compound, symmetry, case, theory, remark, result
Ru2Cu, P-6m2, -, rSCAN, -, magnetic moment 0.16 μB/atom
Sc3Pt2Al, Immm, -3% biaxial strain in the (001) plane, DFT-LDA, -, volume 17.4 Å³/atom
Cd3Zn2SeS3Te, Cm, -, optB88-vdW, doubtful: it includes the strain energy of another functional's geometry, formation energy -0.67 eV/atom
MgSnTe2, R-3m, at 2 GPa, HISS, -, calculated band gap 0.00 eV
ordered K0.5Na0.5InBr2, P2/m, -, GGA-PBEsol, -, mean electronic relative permittivity 4.045; long-wavelength refractive index (mean over directions) 2.011
CuSnF6, P-1, -, MACE-MPA-0 (machine-learned potential), doubtful; without LO-TO splitting, highest zone-center phonon 524 cm-1
Sr2PdZn, R3m, -, OFR2, -, volume 32.4 Å³/atom
SrAl2TiO6, R-3, -, r2SCAN meta-GGA, -, volume 12.6 Å³/atom
ScPtAgIn, F-43m, -, DFT-LDA, -, density of states within about 0.2 eV of the Fermi level 0.496 states/eV per atom; mean Fermi velocity 5.706 10⁵ m/s
Hf2Ta3VC6, P3m1, -, PET-OMAD-S (machine-learned potential), -, shear modulus (Hill average) 178.9 GPa; Young's modulus (Hill average) 442.5 GPa; elastic constant C11 505.9 GPa; elastic constant C12 148.4 GPa; elastic constant C13 185.3 GPa; elastic constant C33 467.9 GPa
CaBiO3, R3, at 15 GPa, r2SCAN meta-GGA, -, static dielectric constant 15.4
YZn2Ge, P4/mmm, +2.4% biaxial strain in the (001) plane, MN12-SX, -, calculated band gap 0.00 eV
CaSrGe, F-43m, -, TASK, doubtful, hole mass (harmonic mean over directions) 0.807 m_e
PdSi2, Pnnm, -, MACE-MPA-0 (machine-learned potential), -, lowest optical phonon at the zone centre (negative if imaginary) 73.19 cm⁻¹
WSi, P4/nmm, +2% uniaxial strain along [100], PET-OMAD-S (machine-learned potential), -, lowest optical phonon at the zone centre (negative if imaginary) 160.4 cm⁻¹
B5P3AsSb, R3m, -, r2SCAN0, -, calculated band gap 1.46 eV